Calculated properties

r2SCAN+rVV10 gives AgTmGe2Se4 [Cm] an energy gain from the polar distortion of 20.7 meV atom⁻¹ and a polarisation switching energy barrier E_b of 20.7 meV atom⁻¹.
DFT (PBEsol) predicts that AgZnScS3 [R3m] has an energy gain from the polar distortion of 5.8 meV atom⁻¹ and a polarisation switching energy barrier E_b of 25.8 meV atom⁻¹.
LDA, an upper bound gives WO3 [P63] an energy gain from the polar distortion of 5.2 meV atom⁻¹ and a polarisation switching energy barrier E_b of 5.2 meV atom⁻¹.
r2SCAN+U gives K2MnBr2F4 [C2/m] an energy gain from the polar distortion of 0.0 meV atom⁻¹ and a polarisation switching energy barrier E_b of 0.0 meV atom⁻¹.
r2SCAN+rVV10, an upper bound predicts that PbO [Pmn2_1] has an energy gain from the polar distortion of 3.7 meV atom⁻¹ and a polarisation switching energy barrier E_b of 3.7 meV atom⁻¹.
r2SCAN, an upper bound gives Na2TiMo3O12 [R3] an energy gain from the polar distortion of 42.8 meV atom⁻¹ and a polarisation switching energy barrier E_b of 42.8 meV atom⁻¹.
r2SCAN, an upper bound predicts that Li3AlF6 [R3] has an energy gain from the polar distortion of 9.3 meV atom⁻¹ and a polarisation switching energy barrier E_b of 21.9 meV atom⁻¹.
r2SCAN, an upper bound gives RbAlTiO4 [C2] an energy gain from the polar distortion of 8.3 meV atom⁻¹ and a polarisation switching energy barrier E_b of 8.3 meV atom⁻¹.
r2SCAN meta-GGA predicts that LuCuZnS3 [R3m] has an energy gain from the polar distortion of 22.6 meV atom⁻¹ and a polarisation switching energy barrier E_b of 23.8 meV atom⁻¹.
r2SCAN+D4 predicts that TaO2(OH) [Ima2] has an energy gain from the polar distortion of 13.9 meV atom⁻¹ and a polarisation switching energy barrier E_b of 13.9 meV atom⁻¹.
r2SCAN+D4 predicts that Cd5O4(OH)2 [P-3m1] has an energy gain from the polar distortion of 0.0 meV atom⁻¹ and a polarisation switching energy barrier E_b of 0.0 meV atom⁻¹.
BEEF-vdW, an upper bound gives Sr2CaC3S [P21] an energy gain from the polar distortion of -4.1 meV atom⁻¹.
optB88-vdW, an upper bound gives GeBrCl [Pmn21] an energy gain from the polar distortion of 0.6 meV atom⁻¹ and a polarisation switching energy barrier E_b of 0.6 meV atom⁻¹.
r2SCAN+D4 gives C2H2O4 [P21/c] an energy gain from the polar distortion of 0.0 meV atom⁻¹ and a polarisation switching energy barrier E_b of 0.0 meV atom⁻¹.
r2SCAN meta-GGA gives wurtsalt ZnZrN2 [P3m1] an energy gain from the polar distortion of 88.7 meV atom⁻¹ and a polarisation switching energy barrier E_b of 88.7 meV atom⁻¹.
r2SCAN+rVV10, an upper bound gives Nb2Se9 [P-1] an energy gain from the polar distortion of 0.0 meV atom⁻¹ and a polarisation switching energy barrier E_b of 0.0 meV atom⁻¹.